When the scandium–iron complex (Sc_Ga–Fe_Ga) in gallium nitride (charge +1, spin 2, about C1 symmetry, nucleus: Fe with 4 N at 1.87 to 1.94 Å, part of the defect and with the most spin) is calculated with HSE06 (remark: transition-metal guests' couplings missed their lab check; the orbital term is left out, and may be large), the isotropic hyperfine constant a of iron-57 is -13.8 MHz and the anisotropic ⁵⁷Fe hyperfine coupling constant b (A∥ = a + 2b) is 2.03 MHz.